First-principles data

PET-OMAD-S (machine-learned potential) predicts that In5Ga2N7 (R3m) has a shear modulus (VRH average) of 57.05 GPa, an E_Hill of 150.6 GPa, a C11 of 225.6 GPa, a C12 of 97.02 GPa, a C13 of 84.51 GPa and a C33 of 274.5 GPa.